Relaxed structures from a DFT study of Sc on Ga's site at the threading mixed (a+c) dislocation in GaN (P63mc)

They can include metastable forms and reference structures, such as a clean host or a free molecule. Learned potentials proposed many of the starting structures, and made any amorphous part.

The defect in the dipole's cell (Ga335N336Sc, charge -2), relaxed in r2SCAN:
672
Lattice="19.2073 -19.3712 2.4399 18.9034 19.3712 -3.2153 0 0 10.3674" pbc="T T T"
N 16.971 11.997 -1.859
N 21.717 9.215 -1.768
N 23.346 11.993 -1.784
N 20.182 11.985 -1.746
N 15.533 14.841 -1.741
Ga 13.681 10.177 -1.574
N 18.759 14.771 -1.631
N 21.941 14.761 -1.622
Ga 28.046 7.446 -1.498
Ga 26.455 10.161 -1.363
N 20.647 17.537 -1.412
N 17.475 17.577 -1.408
Ga 16.896 10.123 -1.275
Ga 15.351 12.949 -1.302
Ga 24.917 7.423 -1.194
Ga 23.303 10.157 -1.171
Ga 24.945 12.913 -1.176
Ga 26.625 4.713 -1.12
Ga 18.548 7.353 -1.137
Ga 21.76 7.388 -1.079
Ga 20.118 10.134 -1.141
Ga 18.582 12.9 -1.113
Ga 21.782 12.906 -1.078
Ga 17.178 15.699 -0.96
Ga 20.342 4.613 -0.907
Ga 23.516 4.646 -0.933
Ga 20.378 15.672 -0.918
Ga 28.597 2.08 -0.793
Ga 25.462 1.909 -0.695
Ga 19.096 18.452 -0.69
Ga 35.362 0.994 -0.598
Ga 32.212 1.26 -0.6
Ga 19.143 1.823 -0.616
Ga 22.304 1.865 -0.631
Ga 30.333 -0.525 -0.491
Ga 27.366 -0.816 -0.353
N 32.571 4.785 -0.357
Ga 24.219 -0.891 -0.333
N 7.07 4.638 -0.291
Ga 12.854 0.549 -0.132
Ga 34.172 3.786 -0.098
N 10.333 4.579 -0.136
N 8.849 7.39 -0.085
Ga 9.885 0.843 0.021
Ga 6.738 0.912 0.037
N 31.36 -4.379 0.087
Ga 3.578 0.919 0.059
N 10.51 10.191 0.063
Ga 29.494 -3.583 0.213
N 12.111 7.332 0.194
Ga 16.789 -3.798 0.32
Ga 5.443 3.694 0.26
Ga 8.649 3.667 0.317
N 29.561 4.793 0.279
N 13.678 4.43 0.361
Ga 7.206 6.467 0.44
N 27.986 7.467 0.442
N 13.725 10.179 0.401
Ga 11.914 3.589 0.529
Ga 10.426 6.418 0.616
N 15.333 7.286 0.579
N 26.411 10.181 0.581
Ga 31.291 -6.284 0.663
N 12.208 -4.771 0.734
Ga 31.195 4.061 0.73
N 16.923 10.128 0.691
N 15.383 12.971 0.667
Ga 15.396 -6.585 0.84
N 26.601 4.688 0.822
N 18.57 7.334 0.827
N 24.897 7.417 0.752
Ga 12.079 9.212 0.84
N 20.122 10.137 0.816
N 23.284 10.166 0.779
N 18.582 12.92 0.848
N 24.902 12.944 0.772
N 10.647 -7.438 0.892
N 17.149 4.504 0.939
Ga 29.611 6.597 0.896
N 21.765 7.376 0.875
N 21.759 12.928 0.876
N 23.53 4.623 1.018
Ga 13.667 6.295 0.992
Ga 13.688 12.063 1.05
N 17.151 15.734 0.994
N 20.342 15.707 1.036
Ga 13.845 -9.27 1.082
N 33.51 -1.641 1.062
N 20.374 4.583 1.053
Ga 28.022 9.27 1.07
N 7.557 -7.39 1.243
Ga 13.848 -4.043 1.19
N 28.648 2.002 1.159
Ga 15.274 9.18 1.178
Ga 12.28 -6.581 1.343
N 9.232 -4.669 1.272
Ga 33.127 -3.546 1.253
N 32.235 1.342 1.341
N 19.173 1.777 1.343
N 22.334 1.833 1.326
N 25.494 1.875 1.263
Ga 26.506 6.529 1.322
Ga 24.882 9.248 1.349
N 19.055 18.497 1.264
N 30.307 -0.545 1.439
N 35.368 1.036 1.361
N 16.022 1.622 1.365
Ga 28.201 3.83 1.414
Ga 16.951 6.402 1.406
Ga 18.509 9.203 1.408
Ga 16.931 11.988 1.363
Ga 23.345 11.991 1.45
Ga 15.44 14.813 1.431
Ga 10.695 -9.241 1.509
N 6.17 -4.611 1.503
Ga 23.373 6.479 1.525
Ga 21.718 9.226 1.462
Ga 20.16 11.979 1.48
N 11.201 -1.987 1.562
N 24.234 -0.924 1.621
N 27.366 -0.854 1.595
Ga 15.636 3.499 1.612
Ga 20.19 6.452 1.554
Ga 18.714 14.748 1.585
Ga 21.914 14.746 1.606
N 8.062 -1.854 1.684
N 14.758 -1.377 1.705
N 17.903 -1.065 1.726
N 21.077 -0.966 1.66
Ga 25.141 3.732 1.684
Ga 9.169 -6.506 1.787
N 4.906 -1.834 1.767
Ga 35.158 -0.854 1.789
N 12.836 0.569 1.799
Ga 18.821 3.653 1.752
Ga 22.002 3.698 1.772
N 34.145 3.867 1.836
Ga 17.438 17.536 1.816
Ga 20.612 17.514 1.813
Ga 10.837 -3.824 1.854
N 23.014 -3.712 1.93
N 26.209 -3.674 1.948
Ga 32.125 -0.593 1.915
N 19.864 -3.753 2.017
N 3.599 0.942 2.014
N 6.758 0.937 1.992
N 9.895 0.878 1.972
Ga 23.968 0.949 2.041
Ga 27.152 1.028 1.98
Ga 30.351 1.438 2.028
N 23.068 -14.725 2.123
N 24.804 -6.463 2.149
Ga 7.774 -3.71 2.139
N 29.468 -3.57 2.138
Ga 17.675 0.824 2.114
Ga 20.807 0.91 2.08
Ga 33.85 2.011 2.148
N 19.906 -14.715 2.201
N 24.82 -11.972 2.241
N 21.614 -6.49 2.181
N 5.463 3.715 2.217
N 21.627 -11.98 2.27
N 23.261 -9.228 2.251
N 26.475 -9.204 2.296
N 28.043 -6.412 2.278
N 16.766 -3.885 2.257
Ga 4.642 -3.693 2.264
Ga 29.038 -1.678 2.33
Ga 14.658 0.577 2.255
N 8.674 3.696 2.279
N 16.787 -14.652 2.401
N 18.474 -11.967 2.441
N 20.088 -9.248 2.36
N 18.469 -6.54 2.374
Ga 19.552 -1.886 2.439
Ga 22.71 -1.84 2.374
Ga 25.872 -1.794 2.356
Ga 12.873 -1.387 2.402
Ga 9.707 -1.002 2.382
N 7.22 6.479 2.399
Ga 19.622 -18.447 2.543
Ga 16.389 -2.037 2.537
Ga 3.357 -0.924 2.5
Ga 6.527 -0.931 2.453
N 11.94 3.593 2.484
N 31.072 3.768 2.547
N 16.935 -9.257 2.627
N 31.338 -6.345 2.627
Ga 24.648 -4.587 2.643
N 10.458 6.432 2.583
Ga 21.479 -15.683 2.731
Ga 21.481 -4.624 2.682
Ga 27.885 -4.511 2.748
Ga 11.562 1.706 2.699
Ga 2.05 1.846 2.744
Ga 5.215 1.848 2.712
Ga 8.387 1.819 2.716
Ga 23.222 -12.908 2.85
N 15.335 -11.935 2.766
Ga 23.232 -7.373 2.831
N 15.338 -6.564 2.779
N 29.547 6.538 2.834
N 12.114 9.202 2.813
Ga 18.345 -15.669 2.855
Ga 20.064 -12.917 2.948
Ga 21.694 -10.154 2.935
Ga 24.87 -10.128 2.897
Ga 20.084 -7.411 2.949
Ga 26.436 -7.332 2.873
Ga 18.383 -4.684 2.859
Ga 7.093 4.61 2.932
Ga 32.676 4.685 2.889
Ga 28.078 -10.118 3.011
N 13.786 -9.241 3.022
N 13.728 -3.786 3.013
N 13.737 6.311 2.969
N 27.973 9.241 3.011
N 13.714 12.09 3.023
Ga 18.551 -10.163 3.124
Ga 29.676 -7.286 3.099
Ga 10.353 4.536 3.079
Ga 8.842 7.371 3.133
Ga 16.939 -12.885 3.191
N 12.205 -11.896 3.214
Ga 16.967 -7.441 3.241
N 33.09 -3.555 3.233
N 15.31 9.183 3.15
N 12.215 -6.53 3.282
Ga 15.316 -4.725 3.335
Ga 31.272 -4.465 3.266
N 26.451 6.487 3.265
N 24.856 9.231 3.296
Ga 10.469 10.177 3.278
N 16.961 12.006 3.33
N 10.638 -9.209 3.45
N 28.102 3.741 3.352
N 16.983 6.382 3.372
Ga 12.081 7.308 3.405
N 18.529 9.2 3.37
N 21.716 9.215 3.416
N 20.181 11.985 3.438
N 23.347 11.993 3.4
N 15.579 14.875 3.41
Ga 15.413 -10.144 3.459
N 15.556 3.515 3.546
Ga 29.704 4.74 3.524
N 20.184 6.429 3.511
N 23.342 6.449 3.476
N 18.78 14.771 3.545
Ga 13.831 -12.805 3.612
N 25.073 3.681 3.631
Ga 13.759 4.431 3.615
Ga 13.674 10.189 3.61
N 21.948 14.761 3.56
Ga 13.84 -7.446 3.68
N 9.109 -6.465 3.73
N 35.109 -0.822 3.736
N 18.778 3.62 3.71
N 21.953 3.656 3.726
Ga 28.046 7.446 3.685
N 10.739 -3.741 3.789
Ga 15.295 7.302 3.79
Ga 26.455 10.16 3.82
N 20.653 17.539 3.769
N 17.49 17.588 3.777
Ga 12.267 -10.11 3.881
N 32.088 -0.584 3.852
N 27.078 0.978 3.939
Ga 16.892 10.129 3.908
Ga 15.341 12.983 3.877
Ga 12.354 -4.728 3.98
N 20.752 0.86 4.033
N 23.901 0.898 3.996
N 30.287 1.338 3.967
Ga 18.546 7.355 4.046
Ga 24.916 7.422 3.99
Ga 20.116 10.134 4.042
Ga 23.303 10.157 4.012
Ga 24.945 12.913 4.007
Ga 10.712 -7.418 4.137
N 7.707 -3.662 4.085
N 17.623 0.785 4.063
N 33.841 2.087 4.096
Ga 26.625 4.713 4.063
Ga 21.759 7.389 4.104
Ga 18.582 12.903 4.07
Ga 21.782 12.906 4.105
N 4.592 -3.653 4.214
N 14.623 0.549 4.188
Ga 17.092 4.558 4.152
Ga 23.514 4.647 4.25
Ga 17.221 15.708 4.221
N 22.649 -1.892 4.328
N 25.805 -1.845 4.31
N 28.942 -1.751 4.281
Ga 33.454 -1.773 4.267
N 12.822 -1.32 4.338
N 9.647 -0.954 4.341
Ga 20.34 4.615 4.277
Ga 20.391 15.674 4.264
N 19.496 -1.941 4.394
N 6.469 -0.886 4.408
Ga 28.593 2.077 4.391
N 19.639 -18.418 4.499
Ga 7.581 -7.389 4.484
Ga 9.261 -4.692 4.516
N 16.385 -2.116 4.487
N 3.308 -0.882 4.453
Ga 25.456 1.912 4.487
Ga 19.109 18.458 4.495
N 21.416 -4.669 4.632
N 24.583 -4.628 4.599
Ga 35.337 0.967 4.577
Ga 32.202 1.247 4.586
Ga 15.989 1.723 4.585
Ga 19.14 1.824 4.568
Ga 22.299 1.866 4.553
N 21.493 -15.662 4.685
Ga 6.161 -4.625 4.738
N 27.781 -4.567 4.698
Ga 30.311 -0.542 4.698
N 11.497 1.782 4.657
N 2.002 1.888 4.697
N 5.17 1.889 4.667
N 8.344 1.864 4.672
N 18.346 -15.639 4.803
N 23.225 -12.895 4.804
N 23.199 -7.395 4.785
N 26.416 -7.359 4.834
N 18.3 -4.744 4.803
Ga 11.152 -2.069 4.796
Ga 27.337 -0.809 4.824
N 32.571 4.781 4.826
N 20.052 -12.903 4.897
N 21.673 -10.155 4.886
N 24.865 -10.131 4.854
N 20.033 -7.434 4.896
Ga 8.031 -1.884 4.911
Ga 14.731 -1.283 4.943
Ga 17.878 -0.994 4.949
Ga 21.048 -0.925 4.887
Ga 24.203 -0.888 4.85
N 7.068 4.638 4.893
N 28.086 -10.134 4.975
Ga 4.875 -1.855 4.995
N 10.332 4.579 5.047
N 16.909 -12.862 5.133
N 18.512 -10.165 5.069
N 29.665 -7.345 5.065
N 30.954 -4.535 5.097
Ga 12.853 0.549 5.052
Ga 34.169 3.776 5.084
N 8.848 7.389 5.1
N 16.895 -7.473 5.184
Ga 22.978 -3.679 5.159
Ga 26.145 -3.639 5.176
Ga 9.884 0.843 5.205
Ga 3.573 0.918 5.242
Ga 6.736 0.912 5.221
Ga 18.101 -17.505 5.264
N 15.197 -4.815 5.273
Ga 19.846 -3.71 5.251
Ga 29.344 -3.567 5.329
N 10.504 10.185 5.251
Ga 19.954 -14.756 5.436
Ga 23.104 -14.754 5.353
N 15.357 -10.161 5.399
Ga 21.613 -6.464 5.414
Ga 24.784 -6.436 5.374
Ga 5.441 3.694 5.444
N 12.111 7.333 5.378
Ga 21.658 -11.993 5.504
Ga 24.834 -11.981 5.468
Ga 23.268 -9.219 5.481
Ga 26.464 -9.199 5.518
Ga 28.002 -6.386 5.491
Ga 16.785 -3.798 5.504
Ga 8.648 3.667 5.501
N 13.677 4.431 5.545
N 29.562 4.793 5.462
Ga 16.859 -14.71 5.642
N 13.766 -12.841 5.551
Ga 20.115 -9.24 5.597
N 13.765 -7.482 5.619
Ga 18.489 -6.51 5.615
Ga 7.205 6.466 5.624
N 27.986 7.467 5.625
N 13.73 10.181 5.583
Ga 18.525 -11.989 5.68
Ga 11.913 3.59 5.713
N 12.204 -10.139 5.82
Ga 31.221 -6.291 5.842
Ga 10.426 6.419 5.799
N 15.333 7.287 5.763
N 26.412 10.181 5.765
N 15.391 12.996 5.847
Ga 16.983 -9.268 5.869
N 12.208 -4.771 5.918
Ga 31.195 4.06 5.914
N 24.897 7.417 5.936
N 16.924 10.13 5.875
Ga 15.402 -11.973 6.008
Ga 15.395 -6.586 6.024
N 26.6 4.689 6.005
N 18.57 7.334 6.01
Ga 12.081 9.215 6.021
N 20.123 10.135 6
N 23.285 10.165 5.963
N 18.589 12.921 6.031
N 24.903 12.944 5.956
N 10.647 -7.438 6.076
N 17.148 4.504 6.122
Ga 29.611 6.597 6.079
N 21.765 7.376 6.059
N 21.763 12.928 6.059
N 33.55 -1.6 6.231
N 20.373 4.583 6.237
N 23.528 4.624 6.201
Ga 13.667 6.296 6.175
Ga 13.692 12.07 6.222
N 17.215 15.742 6.182
N 20.365 15.709 6.22
Ga 13.844 -9.271 6.266
N 28.646 2.006 6.342
Ga 28.022 9.27 6.253
N 7.557 -7.39 6.427
Ga 13.847 -4.043 6.375
N 25.489 1.88 6.445
Ga 15.275 9.18 6.361
N 19.078 18.504 6.449
Ga 12.274 -11.936 6.457
Ga 12.279 -6.581 6.527
N 9.232 -4.669 6.456
N 35.377 1.062 6.535
N 32.236 1.353 6.523
N 16.022 1.622 6.549
N 19.172 1.777 6.527
N 22.332 1.834 6.51
Ga 26.506 6.53 6.505
Ga 24.883 9.247 6.533
Ga 16.934 11.991 6.539
Ga 33.324 -3.472 6.646
N 30.307 -0.533 6.624
Ga 28.201 3.833 6.597
Ga 16.951 6.402 6.589
Ga 18.509 9.204 6.591
Ga 21.719 9.225 6.646
Ga 23.347 11.99 6.633
Ga 10.695 -9.241 6.692
N 6.173 -4.611 6.686
N 11.201 -1.987 6.746
Ga 20.189 6.452 6.737
Ga 23.373 6.48 6.709
Ga 20.164 11.976 6.663
Ga 15.536 14.822 6.667
N 21.073 -0.966 6.844
N 24.227 -0.922 6.805
N 27.345 -0.833 6.772
Ga 15.636 3.499 6.797
Ga 18.749 14.747 6.775
Ga 21.927 14.745 6.791
N 8.062 -1.853 6.867
N 4.908 -1.833 6.95
N 14.757 -1.377 6.888
N 17.901 -1.065 6.91
Ga 18.821 3.653 6.936
Ga 25.139 3.735 6.868
Ga 9.169 -6.506 6.971
Ga 10.837 -3.824 7.037
Ga 35.187 -0.819 6.969
N 12.836 0.57 6.983
Ga 22.002 3.699 6.956
N 34.145 3.873 7.019
Ga 17.465 17.545 7
Ga 20.626 17.515 6.999
N 23.004 -3.711 7.115
N 26.182 -3.668 7.138
Ga 32.135 -0.585 7.09
N 18.05 -17.457 7.216
N 19.86 -3.753 7.202
N 3.601 0.944 7.197
N 6.759 0.937 7.175
N 9.895 0.878 7.156
Ga 23.966 0.951 7.225
Ga 27.146 1.041 7.165
Ga 30.353 1.443 7.211
N 23.065 -14.726 7.307
N 24.799 -6.462 7.333
Ga 7.775 -3.71 7.322
N 29.377 -3.507 7.263
Ga 17.675 0.823 7.298
Ga 20.806 0.91 7.264
Ga 33.853 2.017 7.333
N 19.9 -14.721 7.385
N 24.82 -11.972 7.425
N 23.26 -9.229 7.435
N 21.612 -6.49 7.365
N 16.764 -3.886 7.442
Ga 4.646 -3.692 7.446
Ga 14.658 0.577 7.438
N 5.464 3.718 7.401
N 21.625 -11.982 7.454
N 20.087 -9.249 7.544
N 26.475 -9.202 7.481
N 28.038 -6.397 7.461
Ga 25.866 -1.789 7.541
Ga 29.009 -1.649 7.499
N 8.675 3.698 7.463
N 16.783 -14.658 7.584
N 18.472 -11.97 7.625
N 18.467 -6.541 7.558
Ga 19.55 -1.886 7.623
Ga 22.706 -1.84 7.559
Ga 12.873 -1.387 7.586
Ga 9.707 -1.002 7.566
Ga 6.529 -0.93 7.637
N 7.225 6.485 7.584
Ga 19.612 -18.452 7.726
Ga 16.388 -2.037 7.721
Ga 3.362 -0.923 7.683
N 11.94 3.594 7.668
N 31.073 3.772 7.732
N 16.935 -9.259 7.811
N 31.326 -6.35 7.835
Ga 24.638 -4.587 7.83
N 10.459 6.434 7.766
Ga 21.476 -15.685 7.915
N 15.335 -11.937 7.95
Ga 21.476 -4.625 7.866
Ga 27.875 -4.487 7.923
Ga 11.562 1.707 7.883
Ga 2.054 1.849 7.928
Ga 8.388 1.82 7.9
Ga 5.217 1.85 7.896
Ga 18.338 -15.679 8.036
Ga 23.221 -12.909 8.033
Ga 23.23 -7.374 8.014
N 15.338 -6.565 7.963
Ga 18.381 -4.685 8.043
N 29.547 6.54 8.017
N 12.119 9.204 7.994
Ga 20.061 -12.921 8.132
Ga 21.693 -10.155 8.119
Ga 24.87 -10.127 8.081
Ga 20.083 -7.412 8.133
Ga 26.436 -7.327 8.051
Ga 7.095 4.614 8.115
Ga 32.677 4.688 8.073
Ga 28.076 -10.12 8.197
N 13.787 -9.242 8.206
N 13.728 -3.787 8.197
N 13.738 6.311 8.153
N 27.974 9.242 8.194
N 13.741 12.066 8.198
Ga 18.55 -10.165 8.308
Ga 29.676 -7.29 8.275
Sc 31.306 -4.287 8.313
Ga 10.353 4.537 8.262
Ga 8.848 7.38 8.317
N 15.315 9.176 8.334
Ga 16.938 -12.889 8.375
N 12.206 -11.897 8.397
Ga 16.966 -7.443 8.425
N 26.451 6.487 8.449
N 12.215 -6.53 8.466
Ga 15.316 -4.725 8.519
N 28.103 3.742 8.535
N 24.857 9.231 8.479
Ga 10.488 10.197 8.463
Ga 15.413 -10.146 8.642
N 10.639 -9.209 8.633
N 33.308 -3.416 8.592
N 16.985 6.38 8.556
Ga 12.081 7.309 8.589
N 18.532 9.197 8.553
N 15.557 3.514 8.73
Ga 29.705 4.742 8.708
N 20.185 6.427 8.695
N 23.342 6.448 8.66
Ga 13.832 -12.808 8.795
N 25.075 3.68 8.815
Ga 13.76 4.431 8.798
Ga 13.84 -7.447 8.863
N 9.11 -6.466 8.914
N 35.17 -0.765 8.92
N 18.78 3.619 8.894
N 21.954 3.655 8.91
N 10.741 -3.742 8.972
N 32.118 -0.566 9.028
Ga 15.297 7.298 8.974
Ga 12.267 -10.111 9.064
N 27.087 0.977 9.125
Ga 12.355 -4.729 9.164
N 17.626 0.785 9.247
N 20.755 0.859 9.217
N 23.908 0.897 9.181
N 30.297 1.351 9.152
Ga 10.712 -7.419 9.321
N 7.711 -3.662 9.268
N 33.853 2.099 9.283
Ga 17.093 4.557 9.336
N 4.6 -3.653 9.398
N 14.624 0.549 9.371
N 22.661 -1.892 9.513
N 25.83 -1.845 9.497
N 28.983 -1.749 9.466
Ga 33.542 -1.689 9.476
N 12.823 -1.321 9.521
N 9.649 -0.954 9.525
N 19.502 -1.941 9.578
N 3.317 -0.88 9.637
N 6.473 -0.885 9.592
N 19.643 -18.412 9.682
Ga 7.582 -7.389 9.668
Ga 9.262 -4.693 9.7
N 16.388 -2.115 9.671
N 21.431 -4.666 9.818
N 24.623 -4.622 9.789
Ga 15.991 1.722 9.769
N 11.498 1.782 9.841
N 21.495 -15.659 9.868
Ga 6.166 -4.626 9.922
N 27.902 -4.551 9.903
N 2.01 1.892 9.881
N 5.174 1.89 9.85
N 8.346 1.864 9.856
N 18.349 -15.631 9.984
N 23.227 -12.892 9.987
N 24.871 -10.125 10.038
N 23.208 -7.39 9.969
N 26.433 -7.347 10.016
N 18.306 -4.743 9.988
Ga 11.153 -2.069 9.979
N 20.055 -12.899 10.081
N 21.677 -10.152 10.07
N 20.038 -7.432 10.08
Ga 8.034 -1.884 10.095
Ga 14.733 -1.283 10.127
Ga 17.882 -0.995 10.132
Ga 21.056 -0.927 10.071
N 28.098 -10.117 10.162
Ga 4.881 -1.855 10.179
N 16.91 -12.859 10.316
N 18.514 -10.163 10.252
N 29.708 -7.295 10.251
Ga 23 -3.678 10.343
Ga 18.108 -17.493 10.447
N 16.897 -7.472 10.367
Ga 19.855 -3.71 10.435
Ga 26.203 -3.636 10.359
Ga 23.106 -14.751 10.537
N 15.2 -4.815 10.457
Ga 19.957 -14.752 10.62
N 15.358 -10.16 10.583
Ga 21.618 -6.462 10.597
Ga 24.795 -6.434 10.559
N 13.767 -12.839 10.734
Ga 21.66 -11.99 10.687
Ga 24.836 -11.978 10.652
Ga 23.272 -9.216 10.664
Ga 26.47 -9.192 10.703
Ga 28.021 -6.386 10.682
Ga 16.86 -14.706 10.825
Ga 20.117 -9.239 10.78
N 13.766 -7.481 10.803
Ga 18.492 -6.51 10.799
Ga 18.527 -11.987 10.864
N 12.205 -10.138 11.004
Ga 16.984 -9.266 11.052
Ga 15.403 -11.971 11.191
Ga 12.274 -11.935 11.64
N 18.068 -17.439 12.401
